DFT results

Crystal  System  Method  Remark  Result
a free-standing (011) film of 8 cation layers cut from polar orthorhombic (Pca21) HfO2  polar axis c, with 1 × (3 O replaced by 2 N) on each face per 37 Å² cell  r2SCAN+rVV10  not checked against measurements  mean bond length in cation layer 7 (counted from the polarization's positive face) 2.144 Å; mean bond length in cation layer 8 (counted from the polarization's positive face) 2.053 Å
a free-standing (001) film of 12 cation layers cut from polar orthorhombic (Pca21) Hf0.5Zr0.5O2  polar axis c, Hf and Zr in alternate planes, with 1 × (F⁻ added on the positive face and O replaced by F on the negative face) per 26 Å² cell  r2SCAN+rVV10  not checked against measurements  mean bond length in cation layer 7 (counted from the polarization's positive face) 2.140 Å; mean bond length in cation layer 8 (counted from the polarization's positive face) 2.140 Å; mean bond length in cation layer 9 (counted from the polarization's positive face) 2.140 Å; mean bond length in cation layer 10 (counted from the polarization's positive face) 2.141 Å; mean bond length in cation layer 11 (counted from the polarization's positive face) 2.141 Å; mean bond length in cation layer 12 (counted from the polarization's positive face) 2.095 Å